{"formula": "tetragonal FePtNi6", "sg": "P4/mmm, No. 123", "case": "(110)-plane biaxial strain: -1%", "xc": "GGA-PBEsol", "lattice parameter a [angstrom]": 3.545, "lattice parameter c [angstrom]": 7.002, "density ρ [g/cm^3]": 11.38, "average nearest-neighbour interatomic distance [angstrom]": 2.449, "shortest center-to-vertex distance in the Ni coordination polyhedron [angstrom]": 2.437, "longest center-to-vertex distance in the Ni coordination polyhedron [angstrom]": 2.546}